{"compound": "amorphous InGaZnO4", "system": "O atom (neighbours Ga at 1.86 Å (which has 5 O), Zn at 1.93 Å (4 O), Zn at 1.98 Å (5 O)), defect-free, quenched sample 6, 1 eV broadening, energy scale calibrated to ZnO's measured peak", "method": "r2SCAN with a full core hole", "remark": "not checked against measurements; a learned potential made the glass", "maximum cross-section σ_max of the 1st of 3 O K-edge absorption peaks [Mb]": 1.18, "oxygen K-edge photoabsorption cross section at peak 2 of 3 [Mb]": 0.88, "maximum cross-section of the 3rd of 3 peaks in the O K-edge absorption spectrum [Mb]": 0.40}